## amorphous SiO2 with 4.1 OH groups/nm², O atom (in a molecule with no bond to the surface; bonded to 2 H; accepting an H bond from O, donating an H bond to O) of intact adsorbed H2O, coverage 0.69 per nm²
r2SCAN+rVV10 results
remark: one small patch, and a learned potential made the glass; the surface is metastable, as it has a lower form
shortest bond length O-H: 0.96 Å
longest bond length O-H: 0.97 Å
hydrogen-bond length from H to its acceptor (accepted from O): 1.63 Å
hydrogen-bond length from H to its acceptor (donated to O): 1.89 Å
height above the adsorbate-free surface's top heavy atom: -0.6 Å